Computed values

B2GP-PLYP-D3(BJ)//ωB97X-D3(BJ) gives the gas-phase ion-pair formation e⁻ + Ru(MeCp)(NH2) → Ru(MeCp)⁺ + NH2⁻ + e⁻ (remark: not checked against measurements) a thermochemical threshold energy at 0 K of 8.84 eV.